formula & symmetry & system & functional & remark & average volume per atom [Å³/atom] \\
\hline
Li2CdSTe & P3m1 & +1.5% biaxial strain in the (0001) plane & HSE06 & - & 22.8 \\
SiGe$_{10}$C$_3$ & Imm2 & - & PBEsol & - & 17.8 \\
RePd$_6$Au$_2$ & C2/m & -0.5% biaxial strain in the (010) plane & PBEsol & - & 14.9 \\
YPt$_2$Ge$_2$ & P4/nmm & at 12 GPa & PBEsol & - & 16.8 \\
AgZnGa$_2$ & Cmcm & - & r2SCAN+SOC & - & 17.6 \\
RbFeO6I & P312 & at 5 GPa & MACE-MPA-0 (machine-learned potential) & - & 14.8 \\
CaAu$_5$Ga$_2$ & Immm & - & r2SCAN & - & 19.7 \\
ScIn$_3$C$_3$ & P6$_3$/mmc & - & r2SCAN+rVV10 & - & 15.3 \\
TlInF2 & Amm2 & - & PET-MAD-S 1.6 (machine-learned potential) & - & 21.0 \\
Zr4HfVN6 & C2/m & - & PBEsol & - & 12.6 \\
CrCo$_2$ & Cmcm & +2% biaxial strain in the (001) plane & r2SCAN+rVV10 & - & 10.5 \\
ZrTaRu$_2$ & P4/mmm & - & r2SCAN+D3(BJ)-ATM & - & 16.4 \\
VRuCoAl & P4mm & - & mBEEF & - & 12.5 \\
Zr$_3$NbGa$_2$C$_2$ & P3m1 & - & PBEsol & - & 15.9 \\
Ge$_2$Se$_3$ & Pnma & - & rev-vdW-DF2 & - & 23.4 \\
Mn$_5$Si$_2$Al & I4/mmm & - & PBEsol & - & 11.1 \\
CrMn$_2$I$_6$ & C2/m & - & r2SCAN+rVV10 & - & 33.5 \\
Ag5Au2 & I4/mmm & - & rMS-RPBEl & - & 17.2 \\
Pt$_2$CoNiAl$_6$ & Pm & +4.5% biaxial strain in the (001) plane & r2SCAN & - & 15.6 \\
InSb$_3$S$_2$Te$_4$ & Pm & -1% biaxial strain in the (001) plane & SevenNet-0+D3(BJ) (machine-learned potential) & - & 28.3 \\
XeF$_3$ & P2$_1$/c & - & PET-MAD-S 1.6+D3(BJ) (machine-learned potential) & - & 18.1 \\
Mn4CuC2As & P-6m2 & - & BEEF-vdW & - & 11.3 \\
Sc6MnGeN & F-43m & - & MS-B86bl & doubtful & 19.5 \\
YCu2BiO2Se2 & Cmm2 & Cmm2 order & SevenNet-0 (machine-learned potential) & - & 17.1 \\